r2SCAN+rVV10 predicts that tetrakis(dimethylamido)titanium adsorbed on a full inhibitor layer of bis(dimethylamino)dimethylsilane (bound by SiMe2(NMe2)2 + H* → SiC4H12N* + C2H7N; 2.1 per nm²) on amorphous SiO$_2$ with 4.1 OH/nm² (A = 1.45 nm² per cell) (remark: one patch of a glass that a learned potential made; the slab has a lower form) has a shortest distance from the molecule's C to an inhibitor's H of 2.75 Å, a height of the precursor's Ti above the undisturbed layer's top heavy atom of 2.1 Å and a net Bader charge of the adsorbed molecule of 0.00 e.

r2SCAN+rVV10 gives Mo(CO)6 adsorbed on a full inhibitor layer of ethanol (bound by EtOH → C2H5O* + ½ H2; 6.7 per nm²) on clean W(110) (A = 1.48 nm² per cell) (remark: it binds more strongly between the inhibitors) a shortest distance from the molecule's C to an inhibitor's H of 2.62 Å, a height of the precursor's Mo above the undisturbed layer's top heavy atom of 3.5 Å and a net Bader charge of the adsorbed molecule of -0.07 e.

r2SCAN+rVV10 predicts that bis(ethylbenzene)molybdenum adsorbed on a full inhibitor layer of pyridine (bound by pyridine → C5H4N* + ½ H2; 4.6 per nm²) on clean Mo(110) (A = 1.54 nm² per cell) has a shortest distance from the molecule's C to an inhibitor's H of 2.56 Å, a height of the precursor's Mo above the undisturbed layer's top heavy atom of 3.2 Å and a net Bader charge of the adsorbed molecule of 0.01 e.

r2SCAN+rVV10 gives bis(cyclopentadienyl)ruthenium adsorbed on a full inhibitor layer of pyridine (bound by pyridine → C5H4N* + ½ H2; 4.7 per nm²), less one molecule per cell, on clean Cu(111) (A = 1.48 nm² per cell) a shortest distance from the molecule's C to an inhibitor's H of 2.44 Å, a height of the precursor's Ru above the undisturbed layer's top heavy atom of 1.3 Å and a net Bader charge of the adsorbed molecule of -0.02 e.

r2SCAN+rVV10 gives tricarbonyl(trimethylenemethane)ruthenium adsorbed on a full inhibitor layer of acetylacetone (enol) (bound by Hacac + OH* → C5H7O2* + H2O; 2.8 per nm²), less one molecule per cell, on Cu$_2$O(100) with 5.6 bridging OH/nm² (model of native copper oxide) (A = 1.43 nm² per cell) a shortest distance from the molecule's C to an inhibitor's H of 2.54 Å, a height of the precursor's Ru above the undisturbed layer's top heavy atom of 1.0 Å and a net Bader charge of the adsorbed molecule of -0.03 e.

r2SCAN+rVV10 predicts that methoxo(methyl)bis(methylcyclopentadienyl)hafnium adsorbed on a full inhibitor layer of acetylacetone (enol) (bound by Hacac + OH* → C5H7O2* + H2O; 3.3 per nm²) on amorphous HfO$_2$ with 6.7 OH/nm² (A = 1.19 nm² per cell) (remark: one patch of a glass that a learned potential made) has a shortest distance from the molecule's C to an inhibitor's H of 2.63 Å, a height of the precursor's Hf above the undisturbed layer's top heavy atom of 2.9 Å and a net Bader charge of the adsorbed molecule of 0.00 e.